{"compound": "NH2 + O → NH + OH reaction with all species adsorbed on Mo(110)", "method": "harmonic transition-state theory on RPBE//rev-vdW-DF2", "log10 of the forward rate coefficient in s⁻¹ per surface site at 200 °C, for unit coverages of the reactants": 2.3, "log10 of the forward rate coefficient in s⁻¹ per surface site at 300 °C, for unit coverages of the reactants": 4.1, "log10 of the forward rate coefficient in s⁻¹ per surface site at 400 °C, for unit coverages of the reactants": 5.4, "log10(k_rev/s⁻¹) at 300 °C, per site at unit coverages": 6.3}
{"compound": "CdTe", "space_group": "#216", "system": "full 60° dislocation, Burgers vector 1/2⟨110⟩, line along ⟨110⟩, glide plane (111), core structure: glide set, with a 5/7 ring and a single period, dipole array with cores 22 Å apart", "method": "dielectric-dependent r2SCAN hybrid on r2SCAN geometries", "remark": "the same calculation in r2SCAN missed its lab check; depends a little on where the elastic correction puts the line; the structures' cores lie at unlike spacings", "core energy relative to the lowest-energy core structure in r2SCAN, average of the Cd and Te cores [eV/Å]": 0.040}
{"compound": "one W atom on a substrate-free 1T-PtS2 single layer with an isolated S vacancy in the upper atomic plane of S", "system": "landing site when arriving from above", "method": "r2SCAN+rVV10", "remark": "this method missed its lab check", "vertical displacement from the sheet midplane, upward positive [Å]": 1.28}
{"compound": "amorphous SiO2 with 4.1 OH per nm²", "system": "reaction Mo(CO)6 → Mo(CO)5* + CO at a full inhibitor layer of 1,2,4-triazole (bound by triazole + OH* → C2H2N3* + H2O; 3.4 per nm²), 1.45 nm² cell, gas at 10 Pa", "method": "transition-state theory on r2SCAN+rVV10", "remark": "not checked against measurements; one patch of a glass that a learned potential made; the slab has a lower form; with estimated vibrations", "log10 of the net turnover frequency in s⁻¹ at 150 °C, neglecting competing reactions": -15.4, "log10 of the net turnover frequency in s⁻¹ at 250 °C, neglecting competing reactions": -12.5, "log10 of the net turnover frequency in s⁻¹ at 350 °C, neglecting competing reactions": -10.6}